Computed values

When Pb substituting for Ga in Co3GaAl3 in R-3m (1 in 4) is calculated with HSE06, the electronic DOS in a window of about ±0.4 eV centered on the Fermi energy is 0.277 states/eV per atom, the electron spin polarization in an energy window around EF is 19.13 %, the cell spin magnetic moment is 6.458 μ_B and the largest on-site spin moment is 0.836 μ_B. When BaSrSO in I4̄m2 is calculated with MACE-MPA-0+D3(BJ) (machine-learned potential), the maximum zone-centre phonon frequency ω_max of the modelled cell is 363.7 1/cm.